HSE06 hybrid DFT gives PuRb2Cl5 in Pnma a calculated band gap of 3.48 eV.